Simulation summary

Task: estimate the vdW-DF2 result for bis(N,N'-diisopropylacetamidinato)iron adsorbed on bare Cu(111) (not dissociated, surface concentration 0.67E14 cm-2) (remark: partly dissociated, with a bond stretched by over 18%).
Answer: min. d(N–Cu), adsorbate N to surface Cu 2.07 Å